Computed values

transition-state theory on r2SCAN+rVV10 run on a-SiO2 (4.1 OH/nm²), reaction O-H* + Ru(EtCp)2 → O-Ru(EtCp)* + EtCpH (Ru(EtCp)2 = bis(ethylcyclopentadienyl)ruthenium) at a full inhibitor layer of (diethylamino)trimethylsilane (bound by SiMe3(NEt2) + H* → SiC3H9* + C4H11N; 2.8 per nm²), less one molecule per cell,, 1.45 nm² surface unit cell, gas-phase pressure of 10 Pa (remark: not checked against measurements; one patch of a glass that a learned potential made; the slab has a lower form; with estimated vibrations) finished: Arrhenius activation energy of the reaction from the adsorbed state (250 °C) = 2.34 eV, log10 of the prefactor of the reaction from the adsorbed state in s⁻¹ (250 °C) = 11.1, log10 of the rate constant of the reaction from the adsorbed state in s⁻¹ (250 °C) = -11.5, log10 of the reverse rate constant in s⁻¹ (250 °C) = 5.6, Arrhenius activation energy of desorption of the gaseous product (250 °C) = 1.14 eV, log10 of the prefactor of desorption of the gaseous product in s⁻¹ (250 °C) = 17.7
transition-state theory on rev-vdW-DF2//r2SCAN+rVV10 run on amorphous Si3N4 surface with 4.3 NH2 nm⁻² and 4.3 NH nm⁻², reaction [C4H11O3Si]* + Mo(CO)6 → [C4H11O3Si]Mo(CO)5* + CO at a full inhibitor layer of butyltrihydroxysilane (bound by Si(nBu)(OH)3 + NH2* → SiC4H11O3* + NH3; 3.4 per nm²), 1.16 nm² surface unit cell, gas-phase pressure of 10 Pa (remark: not checked against measurements; from a constrained structure, not a true saddle; its edge-sharing tetrahedra may be unusually reactive; one patch of a glass that a learned potential made; the slab has a lower form; with estimated vibrations) finished: Arrhenius activation energy of the reaction from the adsorbed state (250 °C) = 1.84 eV, log10 of the rate constant of the reaction from the adsorbed state in s⁻¹ (250 °C) = -5.5, log10 of the reaction probability per collision (250 °C) = -18.9